Relaxed structures from a DFT study of CH3 adsorbed on Al-terminated Al3Ti(110) precovered with 5.7 Al(CH3) per nm²

They can include metastable forms and reference structures, such as a clean host or a free molecule. Learned potentials proposed many of the starting structures, and made any amorphous part.

A slab (Al74C9H27Ti18), relaxed in rev-vdW-DF2 with the first 48 atoms held:
128
Lattice="10.842 0 0 -2.7105 12.9145 0 0 0 25" pbc="T T F"
Al 1.355 2.152 6
Al 4.066 2.152 6
Al 6.776 2.152 6
Al 9.487 2.152 6
Al -1.355 6.457 6
Al 1.355 6.457 6
Al 4.066 6.457 6
Al 6.776 6.457 6
Al -1.355 10.762 6
Al 1.355 10.762 6
Al 4.066 10.762 6
Al 6.776 10.762 6
Al 0 0 7.355
Ti 2.711 0 7.355
Al 5.421 0 7.355
Ti 8.132 0 7.355
Ti 0 4.305 7.355
Al 2.71 4.305 7.355
Ti 5.421 4.305 7.355
Al 8.132 4.305 7.355
Al 0 8.61 7.355
Ti 2.711 8.61 7.355
Al 5.421 8.61 7.355
Ti 8.131 8.61 7.355
Al 1.355 2.152 8.71
Al 4.066 2.152 8.71
Al 6.776 2.152 8.71
Al 9.487 2.152 8.71
Al -1.355 6.457 8.71
Al 1.355 6.457 8.71
Al 4.066 6.457 8.71
Al 6.776 6.457 8.71
Al -1.355 10.762 8.71
Al 1.355 10.762 8.71
Al 4.066 10.762 8.71
Al 6.776 10.762 8.71
Ti 0 0 10.066
Al 2.711 0 10.066
Ti 5.421 0 10.066
Al 8.132 0 10.066
Al 0 4.305 10.066
Ti 2.71 4.305 10.066
Al 5.421 4.305 10.066
Ti 8.132 4.305 10.066
Ti 0 8.61 10.066
Al 2.711 8.61 10.066
Ti 5.421 8.61 10.066
Al 8.131 8.61 10.066
Al 6.757 2.119 11.449
Al 9.486 2.144 11.398
Al 1.356 2.167 11.379
Al 4.058 2.157 11.443
Al 4.058 6.457 11.378
Al 6.77 6.45 11.414
Al 9.481 6.453 11.38
Al -1.353 10.749 11.38
Al 1.355 10.765 11.438
Al 4.061 10.784 11.426
Al 6.784 10.778 11.38
Al 1.355 6.45 11.499
Ti 2.692 0.016 12.727
Ti 8.151 0 12.741
Al 8.111 4.237 12.669
Al 5.406 8.649 12.658
Ti -0.035 4.298 12.82
Ti 5.404 4.293 12.79
Ti 2.728 8.588 12.808
Al 0.009 0.03 12.866
Al 5.419 0.003 12.854
Al 0.048 8.601 12.945
Ti 8.115 8.614 12.88
Al 2.663 4.319 12.985
Al 1.325 2.142 14.017
Al 9.506 2.062 14.035
Al -1.313 6.403 13.97
Al 4.11 6.494 13.992
Al -1.33 10.92 13.983
Al 6.787 10.873 14.007
Al 6.815 6.351 14.067
Al 1.348 10.727 14.13
Al 4.097 10.753 14.12
Al 4.019 2.056 14.188
Al 6.812 2.115 14.251
Al 1.387 6.462 14.411
Al 5.754 8.587 15.204
Al 8.519 4.266 15.273
Al 5.16 4.171 15.421
Al 8.998 8.661 15.364
Al 0.418 12.807 15.56
Al 5.004 12.826 15.563
Al 2.703 11.413 16.328
Al 5.415 1.236 16.439
C 1.447 6.3 16.413
H 1.776 5.28 16.677
H 0.916 0.332 16.876
H 0.459 6.455 16.874
H 2.153 7.013 16.869
C -0.797 12.862 17.139
C 5.698 8.64 17.19
H 6.948 12.089 17.154
C 6.174 12.873 17.182
H 9.404 0.927 17.269
C 8.614 4.356 17.253
C 4.836 4.764 17.281
H 4.724 5.859 17.304
C -1.397 8.703 17.282
H -0.324 8.91 17.422
H 9.675 4.481 17.523
H 4.68 8.411 17.538
H 6.388 7.897 17.619
H 5.973 9.638 17.562
H -0.924 11.853 17.564
H 8.239 3.429 17.711
H 3.912 4.319 17.68
H 8.049 5.209 17.657
H 9.213 7.745 17.773
H -1.97 9.496 17.786
H 2.33 0.591 17.93
H 2.39 9.356 17.877
H 5.663 4.487 17.951
C 2.57 10.43 18.045
H 5.58 12.73 18.099
C 5.44 1.61 18.394
H 1.724 10.822 18.633
H 4.52 2.111 18.73
H 6.295 2.24 18.686
H 3.483 10.531 18.651
H 5.524 0.658 18.943

A slab (Al74C9H27Ti18), relaxed in rev-vdW-DF2 with the first 48 atoms held:
128
Lattice="10.842 0 0 -2.7105 12.9145 0 0 0 25" pbc="T T F"
Al 1.355 2.152 6
Al 4.066 2.152 6
Al 6.776 2.152 6
Al 9.487 2.152 6
Al -1.355 6.457 6
Al 1.355 6.457 6
Al 4.066 6.457 6
Al 6.776 6.457 6
Al -1.355 10.762 6
Al 1.355 10.762 6
Al 4.066 10.762 6
Al 6.776 10.762 6
Al 0 0 7.355
Ti 2.711 0 7.355
Al 5.421 0 7.355
Ti 8.132 0 7.355
Ti 0 4.305 7.355
Al 2.71 4.305 7.355
Ti 5.421 4.305 7.355
Al 8.132 4.305 7.355
Al 0 8.61 7.355
Ti 2.711 8.61 7.355
Al 5.421 8.61 7.355
Ti 8.131 8.61 7.355
Al 1.355 2.152 8.71
Al 4.066 2.152 8.71
Al 6.776 2.152 8.71
Al 9.487 2.152 8.71
Al -1.355 6.457 8.71
Al 1.355 6.457 8.71
Al 4.066 6.457 8.71
Al 6.776 6.457 8.71
Al -1.355 10.762 8.71
Al 1.355 10.762 8.71
Al 4.066 10.762 8.71
Al 6.776 10.762 8.71
Ti 0 0 10.066
Al 2.711 0 10.066
Ti 5.421 0 10.066
Al 8.132 0 10.066
Al 0 4.305 10.066
Ti 2.71 4.305 10.066
Al 5.421 4.305 10.066
Ti 8.132 4.305 10.066
Ti 0 8.61 10.066
Al 2.711 8.61 10.066
Ti 5.421 8.61 10.066
Al 8.131 8.61 10.066
Al 1.341 2.138 11.437
Al 4.059 2.15 11.36
Al 6.769 2.16 11.38
Al 9.475 2.154 11.443
Al 4.066 6.446 11.391
Al -1.354 6.463 11.375
Al 1.357 6.452 11.392
Al 4.072 10.746 11.392
Al -1.361 10.78 11.426
Al 1.362 10.771 11.384
Al 6.78 10.772 11.449
Al 6.792 6.44 11.488
Ti 8.094 0.008 12.738
Al 0.013 8.622 12.655
Ti 0.006 12.909 12.728
Ti -0.011 4.302 12.782
Ti 5.396 4.302 12.796
Al 5.483 8.556 12.769
Ti 8.17 8.586 12.83
Al 5.408 0.045 12.859
Al 10.822 0.056 12.857
Al 2.688 4.226 12.886
Al 8.104 4.302 12.923
Ti 2.715 8.617 12.916
Al 4.03 2.042 13.96
Al 6.741 2.132 14.009
Al 1.351 6.4 14.021
Al 4.033 6.418 13.991
Al -1.324 6.474 13.988
Al 1.336 10.852 14.013
Al 4.015 10.911 14.001
Al 6.703 10.721 14.15
Al -1.352 10.759 14.107
Al 1.357 2.094 14.21
Al 9.435 2.097 14.204
Al 6.794 6.427 14.399
Al 0.15 8.605 15.211
Al 4.666 8.69 15.261
Al -0.046 4.164 15.404
Al 5.025 4.233 15.365
Al -0.43 12.838 15.554
Al 5.832 12.839 15.557
Al 8.114 11.427 16.318
Al -0.007 1.257 16.437
C 7.133 6.241 16.401
H 7.769 5.359 16.602
H 7.708 7.13 16.71
H 4.282 0.706 17.035
H 3.7 12.316 16.986
H 6.259 6.182 17.068
C 0.774 12.868 17.145
C 4.628 12.886 17.148
C 0.343 8.63 17.185
C 4.752 8.7 17.235
H 3.663 3.323 17.341
C 4.499 4.036 17.255
C -0.039 4.777 17.285
H -0.252 5.856 17.316
H 1.264 11.892 17.296
H 7.051 1.012 17.378
H 1.239 8.056 17.471
H 0.454 9.662 17.546
H 4.222 7.825 17.643
H 5.786 8.688 17.605
H 4.259 9.612 17.608
H 0.951 4.613 17.741
H 4.18 4.994 17.693
H -0.531 8.184 17.68
H 5.335 3.649 17.859
H -0.784 4.26 17.905
H 8.116 9.373 17.907
H 5.13 12.476 18.038
H 2.92 0.188 18.062
C 8.114 10.464 18.052
C 0.019 1.585 18.402
H -1.84 10.725 18.648
H 7.219 10.725 18.638
H 0.83 2.263 18.705
H 9.909 2.011 18.753
H 0.167 0.627 18.925

A slab (Al74C9H27Ti18), relaxed in rev-vdW-DF2 with the first 48 atoms held:
128
Lattice="10.842 0 0 -2.7105 12.9145 0 0 0 25" pbc="T T F"
Al 1.355 2.152 6
Al 4.066 2.152 6
Al 6.776 2.152 6
Al 9.487 2.152 6
Al -1.355 6.457 6
Al 1.355 6.457 6
Al 4.066 6.457 6
Al 6.776 6.457 6
Al -1.355 10.762 6
Al 1.355 10.762 6
Al 4.066 10.762 6
Al 6.776 10.762 6
Al 0 0 7.355
Ti 2.711 0 7.355
Al 5.421 0 7.355
Ti 8.132 0 7.355
Ti 0 4.305 7.355
Al 2.71 4.305 7.355
Ti 5.421 4.305 7.355
Al 8.132 4.305 7.355
Al 0 8.61 7.355
Ti 2.711 8.61 7.355
Al 5.421 8.61 7.355
Ti 8.131 8.61 7.355
Al 1.355 2.152 8.71
Al 4.066 2.152 8.71
Al 6.776 2.152 8.71
Al 9.487 2.152 8.71
Al -1.355 6.457 8.71
Al 1.355 6.457 8.71
Al 4.066 6.457 8.71
Al 6.776 6.457 8.71
Al -1.355 10.762 8.71
Al 1.355 10.762 8.71
Al 4.066 10.762 8.71
Al 6.776 10.762 8.71
Ti 0 0 10.066
Al 2.711 0 10.066
Ti 5.421 0 10.066
Al 8.132 0 10.066
Al 0 4.305 10.066
Ti 2.71 4.305 10.066
Al 5.421 4.305 10.066
Ti 8.132 4.305 10.066
Ti 0 8.61 10.066
Al 2.711 8.61 10.066
Ti 5.421 8.61 10.066
Al 8.131 8.61 10.066
Al 4.077 2.137 11.398
Al 6.786 2.132 11.448
Al 9.504 2.154 11.375
Al 4.063 6.45 11.379
Al -1.348 6.479 11.437
Al 1.362 6.455 11.443
Al 6.764 6.47 11.377
Al 1.355 10.745 11.433
Al -1.352 10.757 11.448
Al 4.084 10.765 11.418
Al 6.789 10.778 11.368
Al 1.367 2.152 11.489
Ti 8.205 0.006 12.671
Al 8.171 4.332 12.7
Ti 2.718 8.63 12.736
Ti 8.1 8.627 12.722
Al 2.768 12.835 12.737
Ti -0.007 4.29 12.808
Al -0.015 8.6 12.833
Ti 0.035 12.892 12.794
Al 2.67 4.284 12.945
Ti 5.449 4.304 12.923
Al 5.406 8.714 12.904
Al 0.061 0.025 12.973
Al 4.034 2.011 14.008
Al 9.436 2.157 13.993
Al 4.045 6.639 13.978
Al 6.751 6.614 13.987
Al 6.761 10.78 13.985
Al 1.35 6.448 14.139
Al 9.436 6.448 14.14
Al 4.03 10.805 14.142
Al 6.714 1.918 14.165
Al 1.359 10.717 14.184
Al -1.381 10.754 14.173
Al 1.331 2.13 14.42
Al 7.499 4.272 15.201
Al 4.389 4.332 15.346
Al 5.312 12.846 15.443
Al 8.546 8.578 15.542
Al 2.26 8.577 15.566
Al 2.531 12.877 15.626
Al -0.014 7.162 16.332
C 1.167 2.039 16.421
Al -0.043 9.924 16.382
H 0.881 1.013 16.709
H 0.392 2.726 16.799
H 2.111 2.276 16.932
H 4.476 8.961 16.909
H 6.494 7.839 16.994
C 7.326 8.551 17.122
C 7.797 4.319 17.161
C 3.463 8.611 17.156
H 7.189 12.443 17.194
C 6.15 12.805 17.239
C 3.927 4.476 17.256
H 6.885 9.547 17.293
H 8.839 4.059 17.397
H 2.866 4.736 17.386
C 4.543 0.29 17.453
H 3.45 0.383 17.51
H 7.587 5.318 17.573
H 3.55 7.603 17.595
H 8.871 0.894 17.694
H 7.137 3.588 17.653
H 4.535 5.268 17.723
H 4.992 1.233 17.809
H 4.119 3.534 17.791
H 0.254 5.129 17.917
H 3.055 9.276 17.936
H 5.583 12.137 17.907
H 7.872 8.269 18.036
C 0.076 6.206 18.066
H 2.151 12.403 18.138
C -0.276 10.588 18.234
H -0.717 11.596 18.264
H -0.854 6.318 18.643
H 0.905 6.602 18.674
H -0.966 9.907 18.758
H 0.668 10.613 18.797

A slab (Al74C9H27Ti18), relaxed in rev-vdW-DF2 with the first 48 atoms held:
128
Lattice="10.842 0 0 -2.7105 12.9145 0 0 0 25" pbc="T T F"
Al 1.355 2.152 6
Al 4.066 2.152 6
Al 6.776 2.152 6
Al 9.487 2.152 6
Al -1.355 6.457 6
Al 1.355 6.457 6
Al 4.066 6.457 6
Al 6.776 6.457 6
Al -1.355 10.762 6
Al 1.355 10.762 6
Al 4.066 10.762 6
Al 6.776 10.762 6
Al 0 0 7.355
Ti 2.711 0 7.355
Al 5.421 0 7.355
Ti 8.132 0 7.355
Ti 0 4.305 7.355
Al 2.71 4.305 7.355
Ti 5.421 4.305 7.355
Al 8.132 4.305 7.355
Al 0 8.61 7.355
Ti 2.711 8.61 7.355
Al 5.421 8.61 7.355
Ti 8.131 8.61 7.355
Al 1.355 2.152 8.71
Al 4.066 2.152 8.71
Al 6.776 2.152 8.71
Al 9.487 2.152 8.71
Al -1.355 6.457 8.71
Al 1.355 6.457 8.71
Al 4.066 6.457 8.71
Al 6.776 6.457 8.71
Al -1.355 10.762 8.71
Al 1.355 10.762 8.71
Al 4.066 10.762 8.71
Al 6.776 10.762 8.71
Ti 0 0 10.066
Al 2.711 0 10.066
Ti 5.421 0 10.066
Al 8.132 0 10.066
Al 0 4.305 10.066
Ti 2.71 4.305 10.066
Al 5.421 4.305 10.066
Ti 8.132 4.305 10.066
Ti 0 8.61 10.066
Al 2.711 8.61 10.066
Ti 5.421 8.61 10.066
Al 8.131 8.61 10.066
Al 4.056 2.149 11.395
Al 1.353 2.155 11.399
Al 6.778 2.168 11.425
Al 9.478 2.17 11.429
Al 6.784 6.449 11.446
Al 9.487 6.44 11.416
Al 4.073 6.467 11.352
Al -1.345 10.753 11.394
Al 1.357 10.756 11.412
Al 4.075 10.762 11.392
Al 6.783 10.763 11.405
Al 1.366 6.456 11.467
Al 5.444 0.013 12.68
Ti 5.381 4.292 12.722
Al -2.711 12.911 12.668
Ti 0.001 4.301 12.751
Al 8.106 4.344 12.837
Ti 2.764 8.619 12.777
Ti 8.15 8.606 12.785
Ti 5.438 12.913 12.816
Al 2.666 4.396 12.936
Al 0.041 8.467 12.914
Al 5.461 8.581 12.881
Ti 0.013 12.9 12.963
Al 4.109 6.362 13.935
Al 1.347 2.249 14.034
Al 4.024 2.266 14.016
Al -1.327 10.697 14.006
Al 4.102 10.889 14.018
Al 6.71 2.139 14.125
Al 9.491 2.126 14.112
Al 9.517 6.308 14.149
Al 1.383 10.638 14.056
Al 6.804 10.757 14.058
Al 6.774 6.431 14.217
Al 1.404 6.516 14.381
Al 4.964 0.019 15.227
Al -2.441 12.912 15.22
Al 3.547 8.608 15.294
Al 8.336 8.437 15.398
Al 5.83 4.245 15.533
Al -0.437 4.156 15.562
Al 8.092 2.803 16.314
Al 8.129 5.535 16.428
C 1.247 6.98 16.364
H 1.158 8.08 16.463
H 0.342 6.566 16.837
H 1.778 4.216 16.959
H 2.102 6.648 16.976
C 0.75 3.875 17.143
C 4.641 4.28 17.138
H 3.935 5.124 17.087
C 4.221 8.694 17.148
H 4.045 3.357 17.224
H 5.198 9.203 17.177
C -2.484 12.803 17.199
C 2.363 12.818 17.201
C 8.665 9.019 17.261
H -1.78 10.046 17.253
H 0.79 2.801 17.387
H 7.661 12.023 17.539
H 3.316 12.375 17.525
H -0.08 0.845 17.641
H 4.341 7.691 17.585
H 1.541 12.179 17.562
H -1.475 12.553 17.563
H 4.976 0.897 17.661
H -1.447 8.373 17.768
H 3.525 9.264 17.784
H 7.741 9.02 17.861
H 8.146 0.784 17.953
H 0.37 4.403 18.032
C 8.074 1.877 18.066
H 5.228 4.389 18.064
C 8.074 5.906 18.384
H 7.142 2.099 18.61
H 7.324 6.669 18.644
H 8.918 2.21 18.69
H 9.049 6.241 18.771
H 7.808 4.977 18.914

A slab (Al74C9H27Ti18), relaxed in rev-vdW-DF2 with the first 48 atoms held:
128
Lattice="10.842 0 0 -2.7105 12.9145 0 0 0 25" pbc="T T F"
Al 1.355 2.152 6
Al 4.066 2.152 6
Al 6.776 2.152 6
Al 9.487 2.152 6
Al -1.355 6.457 6
Al 1.355 6.457 6
Al 4.066 6.457 6
Al 6.776 6.457 6
Al -1.355 10.762 6
Al 1.355 10.762 6
Al 4.066 10.762 6
Al 6.776 10.762 6
Al 0 0 7.355
Ti 2.711 0 7.355
Al 5.421 0 7.355
Ti 8.132 0 7.355
Ti 0 4.305 7.355
Al 2.71 4.305 7.355
Ti 5.421 4.305 7.355
Al 8.132 4.305 7.355
Al 0 8.61 7.355
Ti 2.711 8.61 7.355
Al 5.421 8.61 7.355
Ti 8.131 8.61 7.355
Al 1.355 2.152 8.71
Al 4.066 2.152 8.71
Al 6.776 2.152 8.71
Al 9.487 2.152 8.71
Al -1.355 6.457 8.71
Al 1.355 6.457 8.71
Al 4.066 6.457 8.71
Al 6.776 6.457 8.71
Al -1.355 10.762 8.71
Al 1.355 10.762 8.71
Al 4.066 10.762 8.71
Al 6.776 10.762 8.71
Ti 0 0 10.066
Al 2.711 0 10.066
Ti 5.421 0 10.066
Al 8.132 0 10.066
Al 0 4.305 10.066
Ti 2.71 4.305 10.066
Al 5.421 4.305 10.066
Ti 8.132 4.305 10.066
Ti 0 8.61 10.066
Al 2.711 8.61 10.066
Ti 5.421 8.61 10.066
Al 8.131 8.61 10.066
Al 4.061 2.152 11.395
Al 6.777 2.152 11.404
Al 9.493 2.152 11.396
Al 4.06 6.441 11.377
Al -1.35 6.484 11.433
Al 1.36 6.455 11.443
Al 6.764 6.473 11.383
Al 1.349 10.736 11.431
Al 4.078 10.748 11.383
Al -1.36 10.764 11.443
Al 6.782 10.78 11.377
Al 1.356 2.151 11.493
Al 8.127 4.345 12.655
Ti 2.728 8.605 12.724
Ti 8.111 8.616 12.726
Al 2.718 12.873 12.655
Ti 8.129 -0.001 12.834
Ti -0.024 4.312 12.819
Ti 5.426 4.306 12.839
Al -0.002 8.609 12.824
Ti 0.027 12.905 12.818
Al 5.419 8.614 12.872
Al 0.052 0.018 12.974
Al 2.659 4.289 12.977
Al 4.051 2.054 14.006
Al 9.495 2.254 14.011
Al 6.769 6.534 14.014
Al 4.049 6.592 13.986
Al 6.789 10.637 13.988
Al 4.067 10.693 14.018
Al 6.773 2.145 14.057
Al 1.385 10.703 14.148
Al 1.36 6.46 14.158
Al 9.451 6.51 14.15
Al -1.363 10.759 14.162
Al 1.352 2.158 14.43
Al 8.052 4.335 15.24
Al 2.732 12.881 15.245
Al 4.702 4.331 15.359
Al 6.108 12.9 15.364
Al 2.277 8.588 15.565
Al 8.565 8.627 15.568
C 1.351 2.053 16.438
Al 0.011 7.22 16.355
Al -0.011 9.991 16.358
H 1.23 0.998 16.737
H 2.301 2.405 16.87
H 0.533 2.635 16.892
H 4.458 9.152 16.904
H 6.474 7.921 16.98
C 3.507 8.65 17.136
C 7.347 8.572 17.149
C 5.546 0.091 17.226
C 7.952 4.241 17.223
C 4.285 4.438 17.281
C 6.502 12.801 17.291
H 3.22 4.68 17.426
H 6.967 9.578 17.39
H 6.26 0.866 17.544
H 3.745 7.631 17.484
H 7.539 12.467 17.451
H 4.548 0.36 17.603
H 7.252 3.459 17.553
H 8.954 3.996 17.609
H 7.641 5.204 17.653
H 3.13 12.044 17.672
H 9.088 0.863 17.784
H 4.496 3.491 17.801
H 4.883 5.232 17.755
H 5.83 12.077 17.779
H 0.339 5.193 17.932
H 7.881 8.199 18.039
H 3.036 9.183 17.978
H -0.293 12.002 17.971
C 0.109 6.259 18.088
C -0.098 10.926 18.105
H -0.83 6.326 18.658
H 0.915 6.687 18.706
H -0.922 10.51 18.707
H 0.832 10.818 18.683

A slab (Al74C8H24Ti18), relaxed in rev-vdW-DF2 with the first 48 atoms held:
124
Lattice="10.842 0 0 -2.7105 12.9145 0 0 0 25" pbc="T T F"
Al 1.355 2.152 6
Al 4.066 2.152 6
Al 6.776 2.152 6
Al 9.487 2.152 6
Al -1.355 6.457 6
Al 1.355 6.457 6
Al 4.066 6.457 6
Al 6.776 6.457 6
Al -1.355 10.762 6
Al 1.355 10.762 6
Al 4.066 10.762 6
Al 6.776 10.762 6
Al 0 0 7.355
Ti 2.711 0 7.355
Al 5.421 0 7.355
Ti 8.132 0 7.355
Ti 0 4.305 7.355
Al 2.71 4.305 7.355
Ti 5.421 4.305 7.355
Al 8.132 4.305 7.355
Al 0 8.61 7.355
Ti 2.711 8.61 7.355
Al 5.421 8.61 7.355
Ti 8.131 8.61 7.355
Al 1.355 2.152 8.71
Al 4.066 2.152 8.71
Al 6.776 2.152 8.71
Al 9.487 2.152 8.71
Al -1.355 6.457 8.71
Al 1.355 6.457 8.71
Al 4.066 6.457 8.71
Al 6.776 6.457 8.71
Al -1.355 10.762 8.71
Al 1.355 10.762 8.71
Al 4.066 10.762 8.71
Al 6.776 10.762 8.71
Ti 0 0 10.066
Al 2.711 0 10.066
Ti 5.421 0 10.066
Al 8.132 0 10.066
Al 0 4.305 10.066
Ti 2.71 4.305 10.066
Al 5.421 4.305 10.066
Ti 8.132 4.305 10.066
Ti 0 8.61 10.066
Al 2.711 8.61 10.066
Ti 5.421 8.61 10.066
Al 8.131 8.61 10.066
Al 1.351 2.141 11.443
Al 4.066 2.146 11.375
Al 9.486 2.146 11.434
Al 6.774 2.152 11.374
Al 1.356 6.457 11.407
Al 4.062 6.452 11.415
Al 6.779 6.453 11.422
Al 9.485 6.458 11.396
Al -1.361 10.782 11.438
Al 1.359 10.759 11.395
Al 4.065 10.757 11.394
Al 6.783 10.781 11.437
Ti 2.734 0 12.741
Al -0.012 8.613 12.675
Al 5.431 8.607 12.682
Ti 5.395 12.906 12.739
Ti -0.006 4.307 12.789
Ti 5.425 4.301 12.795
Ti 8.132 8.607 12.839
Al 5.415 0.036 12.876
Al 0.006 0.061 12.857
Al 2.708 4.227 12.869
Al 8.135 4.255 12.928
Ti 2.711 8.599 12.946
Al 4.064 2.106 14
Al 6.775 2.064 13.991
Al 1.356 6.369 14.041
Al -1.346 6.485 14.033
Al 4.05 10.849 14.02
Al 1.374 10.86 14.027
Al 4.054 6.387 14.064
Al 6.796 6.521 14.082
Al -1.316 10.767 14.137
Al 6.747 10.764 14.137
Al 1.371 2.14 14.225
Al 9.45 2.064 14.187
Al 0.331 8.616 15.224
Al 5.119 8.607 15.246
Al -0.189 4.165 15.409
Al 5.656 4.29 15.374
Al 5.836 12.838 15.572
Al -0.425 12.875 15.56
Al 8.137 11.456 16.334
Al -0.007 1.278 16.442
H 4.311 0.721 17.017
H 3.736 12.253 17.027
C 0.789 12.901 17.144
H -0.866 5.828 17.24
C 0.341 8.59 17.204
C 5.045 8.633 17.226
C 4.635 12.874 17.165
C 5.875 4.223 17.33
C -0.47 4.801 17.264
H 1.262 11.917 17.304
H 7.007 0.991 17.366
H 4.097 8.168 17.541
H 6.946 4.202 17.59
H 1.104 7.878 17.553
H -0.634 8.283 17.609
H 0.579 9.588 17.599
H 5.077 9.662 17.611
H 5.878 8.065 17.667
H 5.406 3.322 17.756
H 9.668 4.169 17.822
H 0.478 4.822 17.825
H 5.429 5.106 17.814
H 8.045 9.419 17.939
H 2.947 0.244 18.062
C 8.134 10.507 18.075
H 5.162 12.518 18.064
C -0.004 1.638 18.402
H -1.778 10.705 18.63
H 0.719 2.416 18.688
H 7.288 10.838 18.698
H 9.843 1.948 18.757
H 0.266 0.713 18.937
